First-principles data

Ag1 Bi1 Sb2 Te4 (#139) by MACE-MPA-0 (machine-learned potential) (remark: doubtful: the cell and its end members may not have kept one structure) → energy relative to the composition-weighted average of AgSb3Te4 and AgBi3Te4 in their I4/mmm forms -0.341 meV per atom
AgBi2SbTe4 (I4/mmm) by DFT (PBEsol) (remark: doubtful: the cell and its end members may not have kept one structure) → energy relative to the composition-weighted average of AgSb3Te4 and AgBi3Te4 in their I4/mmm forms 8.596 meV per atom